Computed values

When Ti6C5O in C2/m, No. 12 is calculated with SevenNet-0 (machine-learned potential), the minimum optical phonon frequency ω_min at the Γ point (imaginary modes negative) is 154.9 cm⁻¹. When the zirconium niobium palladium antimonide ZrNbPd12Sb2 in I4/mmm, No. 139 is calculated with DFT-r2SCAN, the calculated E_gap is 0.00 eV.